Relaxed structures from a DFT study of N on O's site near the interface of amorphous HfO2 on amorphous In3GaZn2O8

They can include metastable forms and reference structures, such as a clean host or a free molecule. Learned potentials proposed many of the starting structures, and made any amorphous part.

A periodic cell (Ga20Hf80In60NO319Zn40, charge -1), relaxed in HSE06:
520
Lattice="11 11 0 -11 11 0 0 0 26.6804" pbc="T T T"
O 4.342 5.781 0.325
In 1.718 9.241 0.267
O 4.337 16.784 0.322
In 1.713 20.245 0.262
O -5.959 11.035 0.527
O 5.044 11.031 0.528
Ga 0.832 4.079 0.75
O -7.527 8.29 0.71
O 3.479 8.288 0.716
Ga 0.828 15.075 0.757
O -0.493 5.395 0.915
O -0.497 16.394 0.923
In -1.36 1.828 0.954
In -1.359 12.823 0.965
O 0.407 7.785 1.115
Zn -5.927 12.891 1.11
Zn 5.066 12.889 1.106
O 0.405 18.786 1.114
O -3.969 5.316 1.425
Zn -4.098 7.406 1.422
Zn 6.901 7.395 1.421
O -3.967 16.308 1.433
O -3.57 9.675 1.466
O 7.424 9.677 1.468
O -2.144 7.36 1.563
O -2.147 18.358 1.563
In -1.391 9.401 1.798
In -1.398 20.402 1.793
O 0.599 2.592 1.906
O 0.696 10.214 1.896
In -9.1 11.947 1.924
In 1.9 11.941 1.928
O 0.598 13.586 1.915
O 0.69 21.22 1.889
O 1.939 5.068 1.964
In -6.156 9.525 1.951
In 4.851 9.522 1.957
O 1.936 16.07 1.963
In 3.661 6.527 2.105
In 3.654 17.531 2.1
Zn -3.783 11.417 2.306
Zn 7.213 11.421 2.302
In -2.105 5.281 2.352
Ga 0.733 6.463 2.4
O -7.443 13.16 2.425
O 3.557 13.155 2.429
Zn 5.936 15.139 2.437
In -2.105 16.273 2.364
Ga 0.726 17.462 2.401
O -1.768 11.412 2.491
O 9.23 11.418 2.48
O -4.553 13.29 2.525
O 6.445 13.294 2.51
Zn -5.056 15.135 2.457
O -5.63 7.632 2.747
O -1.828 3.219 2.769
O 5.378 7.63 2.756
O -1.83 14.211 2.789
O -7.899 10.414 2.912
O 3.106 10.41 2.919
Zn 3.022 3.821 3.276
O 2.117 7.368 3.257
Zn 3.019 14.822 3.267
O 2.111 18.369 3.255
O 4.603 5.041 3.442
O 4.601 16.042 3.434
O -5.242 10.713 3.536
O 5.761 10.713 3.544
O -0.509 5.983 3.654
In 1.521 9.257 3.699
O -0.515 16.992 3.659
In 1.512 20.259 3.685
Zn -6.8 11.848 3.839
Zn 4.199 11.846 3.847
O -0.752 9.103 3.887
O -0.765 20.108 3.878
In -0.004 3.365 4.004
Zn -3.24 13.436 4.004
Zn 7.764 13.455 3.974
In -0.007 14.341 4.021
O -3.108 5.631 4.239
O 0.636 1.297 4.306
O 0.639 12.277 4.325
O -3.112 16.626 4.25
In -1.084 11.116 4.546
In 9.923 11.126 4.527
In -5.248 6.589 4.655
In 5.756 6.585 4.668
In -1.781 7.394 4.676
O 1.84 14.999 4.747
In -1.781 18.396 4.68
O 1.844 4.003 4.758
O -3.739 8.107 4.825
O 7.261 8.108 4.862
O 7.99 11.692 4.941
O -3.01 11.683 4.964
In -4.396 9.938 5.312
In 6.615 9.947 5.321
O -7.564 12.333 5.484
O 3.446 12.319 5.5
O -1.203 3.691 5.642
O 3.818 6.907 5.668
O -9.191 9.294 5.727
O 1.829 9.277 5.744
O -3.93 14.082 5.721
O 7.059 14.111 5.684
O -1.203 14.678 5.661
O 3.811 17.91 5.653
Ga -2.915 4.669 5.859
Ga -2.921 15.652 5.87
In 2.6 5.259 6.229
In 2.581 16.27 6.212
O -4.687 5.537 6.349
O -6.307 9.716 6.282
O 4.72 9.716 6.31
In -9.504 12.141 6.252
In 1.508 12.117 6.271
O -4.698 16.515 6.354
Ga -7.683 8.469 6.496
Ga 3.342 8.466 6.52
O -0.367 11.006 6.544
O 10.625 11.034 6.529
O -1.12 7.912 6.556
O -1.12 18.935 6.551
Ga -6.788 11.405 6.887
Ga 4.24 11.412 6.907
Zn -5.499 14.581 6.881
Zn 5.502 14.611 6.877
Zn 0.309 9.142 6.984
In -3.411 12.387 7.025
In 7.605 12.438 6.957
Zn 0.303 20.174 6.989
O -3.587 10.308 7.177
O 7.412 10.376 7.2
O -5.478 12.555 7.396
O 5.545 12.585 7.394
O 3.83 4.252 7.499
O -2.191 5.314 7.455
O 1.018 5.513 7.485
O 3.825 15.277 7.48
O -2.203 16.322 7.454
O 1.004 16.518 7.467
In -0.438 3.981 7.672
In -0.438 14.97 7.684
O 0.832 2.262 7.923
O -8.309 11.295 7.886
O 2.722 11.278 7.903
O 0.835 13.247 7.918
Ga -1.857 18.051 7.947
Ga -1.871 7.05 7.958
O -1.938 2.317 8.069
O -1.963 13.296 8.137
Zn -4.654 6.072 8.171
Zn -4.625 17.048 8.175
O 2.778 19.109 8.219
O 2.847 8.094 8.258
In -0.716 11.529 8.578
In 10.288 11.586 8.571
O 7.526 7.568 8.729
O -3.479 7.554 8.75
O -4.661 15.057 8.797
O 6.319 15.095 8.801
O 0.514 9.724 8.858
O 0.466 20.783 8.868
Zn 1.475 6.712 8.987
Zn 1.455 17.721 8.972
In -3.971 9.708 9.114
In 7.02 9.664 9.083
O -0.597 7.004 9.294
O -0.593 18.054 9.282
Zn -5.625 12.261 9.42
Zn 5.396 12.338 9.412
Zn -8.878 12.927 9.36
Zn 2.072 12.938 9.402
In 4.318 4.452 9.546
In -8.38 9.785 9.518
In 2.631 9.791 9.515
In 4.282 15.475 9.53
O -6.145 10.328 9.594
O 5.005 10.4 9.566
O -3.783 11.877 9.597
O -1.917 9.976 9.745
O 9.021 10.062 9.726
O 7.266 12.276 9.724
In -2.996 3.368 9.752
O -0.976 4.231 9.793
O -5.759 6.42 9.827
O 5.278 6.402 9.829
In -2.973 14.432 9.791
O -0.911 15.299 9.765
O -7.014 13.445 9.89
O 3.956 13.47 9.887
O 2.669 5.63 10.246
O 2.643 16.653 10.248
Ga -0.479 8.777 10.264
Ga -0.499 19.816 10.262
O -0.59 1.203 10.523
O -0.5 12.123 10.501
O 1.334 7.982 10.719
O -8.695 11.444 10.739
O 1.337 19.043 10.697
Ga -1.213 5.893 10.785
O 2.347 11.439 10.756
Ga -1.185 16.927 10.789
In -4.007 7.048 10.973
In 7.008 7.069 10.998
In 3.77 7.177 11.104
O -4.416 9.05 11.137
O 6.63 9.08 11.149
In 3.759 18.18 11.141
O 1.644 2.958 11.187
O -3.012 5.253 11.158
In -2.492 11.589 11.234
In 8.501 11.588 11.243
O 1.603 13.95 11.205
O -2.969 16.324 11.158
O -1.853 7.632 11.337
O -1.82 18.704 11.325
O 3.569 9.137 11.531
Ga -5.889 10.107 11.541
Ga 5.149 10.134 11.535
In -0.398 3.027 11.583
In -0.452 13.982 11.554
O -7.477 9.123 11.659
N -2.541 13.648 11.697
O -2.495 2.705 11.773
Zn 0.771 11.348 11.848
Zn -10.248 11.39 11.843
In -7.445 12.913 11.925
In 3.557 12.922 11.93
O 4.046 4.058 12.123
In 2.034 4.775 12.108
O -0.175 9.644 12.096
O 4.011 15.06 12.125
In 1.996 15.778 12.097
O -0.183 20.696 12.087
O -0.133 5.216 12.172
O -5.599 11.859 12.212
O 5.425 11.884 12.219
O -0.108 16.294 12.185
O -5.604 6.734 12.544
O 5.386 6.764 12.541
In 1.325 8.294 12.794
In 1.345 19.335 12.779
Zn -2.965 4.213 12.907
Zn -2.951 15.062 12.903
O -2.957 10.632 13.012
O 8.059 10.706 13.023
In -1.88 8.776 13.082
In -1.861 19.808 13.095
O -0.169 1.522 13.161
O 2.592 6.578 13.185
O -0.133 12.465 13.176
O 2.59 17.588 13.186
Ga 4.97 5.111 13.274
Ga 4.955 16.089 13.273
O -8.376 12.004 13.57
O 2.647 12.024 13.589
O -5.779 9.853 13.695
O 5.199 9.863 13.674
O 6.38 15.09 13.799
O -4.598 15.16 13.828
O -0.303 7.471 13.871
O -0.287 18.528 13.884
O 1.241 3.929 13.956
Zn -5.124 8.038 13.974
Zn 5.869 8.056 13.975
O 1.226 14.948 13.966
O -3.269 7.712 14.096
O 7.731 7.776 14.11
Hf -4.612 11.408 14.181
Hf 6.365 11.416 14.206
Zn -7.609 10.363 14.326
Zn 3.372 10.371 14.341
O -1.811 4.592 14.422
Hf -0.028 5.566 14.378
O -1.82 15.633 14.426
Hf -0.036 16.601 14.36
Hf 1.203 2.03 14.686
O -8.764 8.775 14.676
O 2.238 8.765 14.662
Zn -1.188 11.727 14.69
Zn 9.794 11.749 14.698
Hf 1.197 13.053 14.674
O 4.311 5.304 15.016
O 4.32 16.299 15.018
O -5.767 12.931 15.092
O 5.22 12.926 15.103
Hf 3.135 17.996 15.343
Hf 3.137 6.993 15.352
O -10.499 10.965 15.399
O 0.502 10.952 15.424
O -2.904 11.47 15.373
O 8.083 11.46 15.387
Zn -2.706 6.71 15.574
Zn -2.719 17.706 15.554
O -0.545 2.451 15.668
O -6.102 7.975 15.674
O 4.896 7.98 15.675
O -0.553 13.453 15.659
O 1.486 5.912 15.829
Hf -5.17 14.906 15.772
Hf 5.825 14.9 15.773
O 1.484 16.926 15.825
O -5.101 10.778 16.191
O 5.88 10.771 16.192
O -8.526 13.385 16.232
O 2.471 13.373 16.24
O -0.99 5.945 16.261
O -7.86 10.727 16.289
O 3.136 10.712 16.304
O -0.99 16.968 16.266
Hf -1.741 3.864 16.443
O -4.043 5.448 16.394
O -3.505 13.82 16.392
O 7.488 13.81 16.393
Hf -1.734 14.879 16.426
O -4.053 16.463 16.401
Hf -9.61 9.743 16.663
Hf 1.382 9.742 16.683
Hf -6.637 12.222 16.837
Hf 4.347 12.217 16.848
O -3.353 7.941 17.067
O 7.647 7.942 17.068
Hf -5.181 8.941 17.194
Hf 5.82 8.936 17.2
O 2.498 7.822 17.281
Hf -3.209 11.923 17.3
Hf 7.786 11.92 17.314
O -6.332 14.4 17.347
O 4.674 14.396 17.348
O 2.503 18.833 17.28
O -0.196 8.292 17.389
O -0.189 19.305 17.384
O 0.147 4.119 17.608
Hf 0.65 6.418 17.647
O 0.142 15.12 17.601
Hf 0.646 17.425 17.64
O -1.527 10.69 17.67
O 9.473 10.695 17.667
Hf 2.03 3.321 17.912
Hf 2.018 14.319 17.912
O -1.746 2.087 18.243
O -2.361 4.661 18.227
O -2.36 15.66 18.219
Hf -1.954 8.816 18.344
O -5.045 12.279 18.325
O 5.947 12.275 18.33
O -1.748 13.08 18.252
Hf -1.95 19.816 18.337
Hf -3.917 6.028 18.354
O -5.68 7.398 18.433
O 5.318 7.397 18.438
Hf -3.911 17.028 18.356
O -6.496 9.898 18.528
O 4.504 9.897 18.534
O -3.772 10.026 18.527
O 7.228 10.031 18.527
O -9.7 10.681 18.471
O 1.294 10.679 18.487
O 2.189 5.189 18.718
O -7.626 12.893 18.678
O 3.368 12.898 18.687
O 2.187 16.187 18.714
O 0.909 2.141 19.127
O 0.9 13.142 19.13
Hf -0.503 0.573 19.222
Hf -0.513 11.575 19.23
O -5.015 15.816 19.338
O 5.985 15.816 19.339
Hf -0.941 3.685 19.436
Hf -7.377 8.151 19.379
Hf 3.626 8.152 19.389
Hf -5.751 14.001 19.444
Hf 5.245 14.001 19.448
Hf -0.948 14.685 19.43
O -0.306 5.887 19.513
O -2.646 7.195 19.502
O -0.307 16.888 19.51
O -2.64 18.201 19.502
O 1.513 7.733 19.762
O 1.51 18.731 19.757
O -0.979 9.498 20.003
Hf -5.095 10.701 20.028
Hf 5.9 10.702 20.031
O -0.974 20.502 19.995
Hf -8.493 11.682 20.082
Hf 2.5 11.685 20.091
O -4.17 13.45 20.52
O 6.829 13.45 20.519
Hf 1.537 5.792 20.637
Hf 1.535 16.791 20.632
O -1.157 1.948 20.702
O -2.272 4.506 20.741
O 3.634 6.57 20.66
O -8.274 9.72 20.74
O 2.724 9.725 20.748
O -6.476 12.041 20.725
O 4.52 12.042 20.731
O -1.165 12.952 20.709
O -2.278 15.51 20.735
O 3.633 17.572 20.656
O -5.919 9.039 20.911
O 5.078 9.036 20.915
O 0.497 4.001 21.035
O -10.351 11.195 20.999
O 0.642 11.199 21.007
O 0.49 15.003 21.036
Hf -1.691 6.351 21.139
Hf -1.69 17.351 21.137
Hf 0.713 9.088 21.193
O -6.696 14.694 21.152
O 4.303 14.695 21.154
Hf 0.714 20.086 21.188
O -3.672 10.646 21.388
O 7.322 10.644 21.39
O -8.689 12.93 21.714
O 2.306 12.935 21.72
O 0.113 6.99 21.888
O 0.112 17.991 21.886
Hf -3.507 14.497 22
Hf 7.487 14.5 22.001
Hf 0.332 2.154 22.07
O -2.946 7.617 22.103
Hf 0.323 13.16 22.076
O -2.948 18.614 22.103
Hf 4.397 5.496 22.228
Hf 4.394 16.5 22.227
O -4.588 5.221 22.391
O -4.585 16.217 22.393
O 2.264 5.644 22.538
O 2.262 16.646 22.534
Hf -7.09 9.149 22.591
Hf 3.908 9.148 22.597
Hf -2.781 9.531 22.665
Hf 8.216 9.529 22.665
Hf -6.839 13.153 22.65
Hf 4.156 13.156 22.654
O 1.97 8.57 22.825
O -0.766 9.411 22.802
O 1.97 19.572 22.822
O -0.769 20.412 22.797
O -2.141 5.368 23.082
O -6.786 11.043 23.12
O 4.207 11.044 23.125
O -2.139 16.366 23.081
O -2.108 2.624 23.28
O -6.201 7.38 23.272
O 4.8 7.378 23.275
O -4.801 13.367 23.264
O 6.195 13.369 23.264
O -2.102 13.623 23.283
O 4.042 4.055 23.637
O 4.039 15.058 23.637
O 0.604 0.685 23.719
O 0.603 11.687 23.724
O 0.425 3.254 23.813
Hf -3.73 6.594 23.801
Hf 1.355 6.875 23.821
O 0.426 14.258 23.82
Hf -3.729 17.591 23.801
Hf 1.352 17.877 23.818
O 8.621 10.918 24.248
O -3.711 8.654 24.265
O 7.288 8.652 24.265
O -2.376 10.919 24.252
Hf -1.279 4.219 24.549
O -7.787 12.832 24.559
O 3.213 12.836 24.566
Hf -1.279 15.222 24.554
Hf -0.48 10.258 24.691
Hf -3.458 12.71 24.676
Hf 7.541 12.709 24.673
Hf -0.482 21.258 24.686
O -7.245 9.214 24.845
O 3.756 9.212 24.849
O -0.062 5.919 24.906
O -4.856 11.202 24.944
O 6.141 11.201 24.942
O -0.06 16.92 24.911
O -5.236 5.815 25.003
O 5.764 5.811 25.004
O 2.815 6.316 25.046
O 2.814 17.317 25.041
O 0.596 8.515 25.241
O 0.593 19.518 25.238
Hf 1.173 1.911 25.255
Hf -6.867 11.127 25.264
Hf 4.132 11.127 25.266
Hf 1.171 12.912 25.26
O -2.96 3.515 25.484
O -2.579 6.258 25.482
O -2.961 14.516 25.484
O -2.579 17.253 25.483
Hf 3.854 4.346 25.603
Hf -6.505 7.403 25.586
Hf 4.497 7.401 25.588
Hf 3.849 15.347 25.604
Hf -3.694 9.903 26.075
Hf 7.303 9.902 26.074
O -0.149 0.583 26.188
O -0.404 3.13 26.205
O -1.693 9.159 26.217
O -0.147 11.582 26.195
O -0.406 14.129 26.212
O -1.696 20.159 26.216
O 2.164 3.522 26.274
Zn -4.237 4.696 26.304
O 2.162 14.522 26.281
Zn -4.237 15.693 26.31
Hf -0.968 7.118 26.361
O -5.73 14.195 26.403
O 5.267 14.2 26.406
Hf -0.972 18.117 26.365
O -8.621 11.299 26.5
O 2.381 11.296 26.505
O -4.953 8.317 26.553
O 6.05 8.311 26.555
O -3.04 11.973 26.631
O 7.958 11.972 26.626
